Crystal & Case & Functional & Remark & Isotropic ⁶⁹Ga hyperfine coupling a [MHz] & Axial ⁶⁹Ga hyperfine coupling b (A∥ = a + 2b) [MHz] \\
\hline
ZB gallium arsenide & substitutional Ir on the Ga site, charge 0, spin 1, about Cs symmetry, nucleus: Ga with 4 As at 2.45 to 2.47 Å, 4.04 Å from the atom with the most spin, mean of 3 alike & DD-PBE0 on HSE06 geometries & the ground state is unsure; the isotropic part lacks core polarization & 81.8 & 3.20 \\